{"formula": "amorphous InGaZnO₄ quenched at 3 K/ps", "case": "O atom (bonded to 2 In and 1 Ga; 2.77 Å from the defect) at an O vacancy holding one H (charge +1; as H on metal; the missing O was bonded to 1 Ga and 2 Zn; nearest metals Ga at 1.5 Å, Zn at 2.0 Å, Zn at 2.6 Å, Ga at 2.9 Å and Ga at 2.9 Å)", "xc": "r2SCAN", "remark": "not checked against measurements; a learned potential made the glass; includes a lasting rearrangement of the glass; without the cell's charged background, about 0.2 eV higher per unit of positive charge; with the core hole its sign may differ", "initial-state chemical shift of the O 1s binding energy from its mean in the defect-free film [eV]": -0.02, "O 1s binding energy shift without final-state effects, relative to the same atom in the absence of the defect [eV]": -0.01}